First-principles data

With DFT (r2SCAN), we obtain for TiO2H (space group No. 160) a mass per unit volume of 3.56 g/cm^3, a decomposition energy ΔEd (compound minus competing phases) of 172 meV/atom, an atomization energy per atom of 5.50 eV per atom and a D(EF) of 0.09 per eV per atom.

With DFT (r2SCAN), we obtain for AuTbGe (space group No. 186) an atomic volume of 20.9 A^3/atom.

Calculations on NaZn2InSe4 (space group I-42m) with DFT (r2SCAN) yield a ΔHf of -0.88 eV per atom.

With DFT (r2SCAN), we obtain for VMnSe2 (space group No. 166) a ΔHf of -0.93 eV per atom.

Calculations on Al8Fe4Hf (space group No. 139) with DFT (r2SCAN) yield an atomic volume of 14.0 A^3/atom.

Calculations on ZrSF (space group No. 129) with DFT-PBE yield a calculated energy gap of 0.00 eV.

With DFT (r2SCAN), we obtain for KB2PO6 (space group Ama2) a magnetic moment per atom of 0.00 μB/atom.

Calculations on Mn5O8H4Br2 (space group No. 8) with DFT-PBE yield a calculated energy gap of 0.36 eV.